DFT results

| crystal | system | method | remark | WF after adsorption [eV] |
|---|---|---|---|---|
| clean Ir(111) surface | adsorbed product of the step Ni(CO)4 → Ni(CO)3* + CO*, θ = 0.98 nm⁻² | r²SCAN on r²SCAN+rVV10 geometries | the product may have lower forms | 5.79 |
| clean W(110) surface | adsorbed product of the step Cu(acac)2 → Cu(acac)* + acac*, θ = 0.88 nm⁻² | r²SCAN on r²SCAN+rVV10 geometries | the product may have lower forms | 3.79 |